GGA-PBEsol predicts that a Pb substitutional on Sb (PbSb) (4-fold site) in tetragonal LaPd2Sb2 (space group P4/nmm, tetragonal) (12.5% Pb) has a density of states N(E) averaged over approximately EF ± 0.4 eV of 0.449 states/eV per atom.
r2SCAN+SOC predicts that an I substitutional on S (IS) (next to 1 Nb, 1 Ta and 1 W) in a sheet of ordered Ta0.5Nb0.5WS4 (1 in 24) has a density of states N(E) averaged over approximately EF ± 0.4 eV of 0.342 states/eV per atom.